{"formula": "K2MnCl6 (potassium hexachloromanganate(IV))", "sg": "No. 225", "xc": "HSE06 hybrid DFT", "highest Mn on-site moment magnitude within atom-centered spheres [μ_B]": 3.18}
{"formula": "TmYCr2O8", "sg": "No. 22", "xc": "HSE06 hybrid DFT", "remark": "4f moments left out", "highest Cr on-site moment magnitude within atom-centered spheres [μ_B]": 0.79}
{"formula": "Tl4VF7", "sg": "No. 12", "xc": "HSE06 hybrid DFT", "highest V on-site moment magnitude within atom-centered spheres [μ_B]": 1.52}
{"formula": "Na4Co7O14", "sg": "No. 174", "xc": "HSE06 hybrid DFT", "highest Co on-site moment magnitude within atom-centered spheres [μ_B]": 1.04}
{"formula": "CoPtSbO6", "sg": "P-31c", "xc": "HSE06 hybrid DFT", "highest Co on-site moment magnitude within atom-centered spheres [μ_B]": 3.15, "highest O on-site moment magnitude within atom-centered spheres [μ_B]": 0.12}
{"formula": "Ca8ZnCo3Si8O28", "sg": "No. 81", "xc": "HSE06 hybrid DFT", "highest Co on-site moment magnitude within atom-centered spheres [μ_B]": 2.51}
{"formula": "TlFe2SnO6", "sg": "No. 1", "xc": "HSE06 hybrid DFT", "highest Fe on-site moment magnitude within atom-centered spheres [μ_B]": 3.99}
{"formula": "Fe3NiP8", "sg": "P2/m", "xc": "HSE06 hybrid DFT", "highest Fe on-site moment magnitude within atom-centered spheres [μ_B]": 0.77}